First-principles data

We ran ωB97M-V//ωB97X-D3(BJ) on the gas-phase dissociative electron attachment e⁻ + Zr(NMe2)2(OH)2 → Zr(NMe2)2(OH) + OH⁻ (remark: not checked against measurements) and found that its thermochemical reaction threshold ΔE(0 K) is 3.74 eV.

We ran r2SCAN+rVV10 on single Na atom on freestanding 1H-MoSe$_{2}$ monolayer with two adjacent Se column vacancies (four Se atoms missing) (remark: this method missed its lab check) and found that its adsorption energy at the most stable site, relative to the isolated atom (positive = bound) is 2.72 eV, its E$_{TS}$ (through-sheet penetration, free atom = 0) is -0.66 eV, its lowest-energy-site energy with respect to bulk sodium is -1.59 eV, its E$_{TS}$ for penetration vs. bulk Na is 0.47 eV, its relative energy of the deepest site (zero: adatom on pristine sheet) is -1.53 eV and its transition-state energy of through-layer migration, adatom on the pristine layer as reference is 0.52 eV.